formula	case	functional	remark	smallest bond length d(Hf–O) [Å]	maximum bond distance r<sub>max</sub>(Hf–O) [Å]	shortest surface–adsorbate Hf–O distance [Å]	longest Hf–O bond length to the adsorbate [Å]
bare monoclinic HfO2(001)	surface Hf atom (bonded to 4 O, and to 2 O of the adsorbate; 0.8 Å below the adsorbate-free surface's top heavy atom) beside reacted acetylacetone (enol) (split into C5H7O2 (on Hf) and H (on O)), coverage 0.95 per nm²	r²SCAN+rVV10	the surface is metastable, as it has a lower form; other products may be lower	1.92	2.19	2.14	2.20